DFT results

Formula	Case	Theory	Remark	Initial-state part of the Hf 4f7/2 shift (relative to Hf bonded to 4 Cl in gaseous HfCl4) [eV]
clean β-Si3N4(10-10) surface	Hf atom (bonded to 4 Cl, and to 2 N of the surface) of intact adsorbed HfCl4, 0.76 nm⁻² coverage	r2SCAN ΔSCF on r2SCAN+rVV10 geometries	not checked against measurements; partly dissociated, with a bond stretched by over 18%; at best metastable, as a reacted form is lower; less sure for a transition metal in a compound	1.31